First-principles data

## zinc beryllium selenide (ZnBe4Se5) [Imm2]
r2SCAN results
volume: 18.2 Å³ per atom

## neodymium gold arsenide (NdAuAs2) [I-4m2]
r²SCAN+rVV10 results
volume: 23.2 Å³ per atom

## lanthanum zinc nickel oxide (La2ZnNiO6) [R-3]
r2SCAN results
volume: 11.5 Å³ per atom

## LaB2C6 [P6/mmm]
r2SCAN results
volume: 12.1 Å³ per atom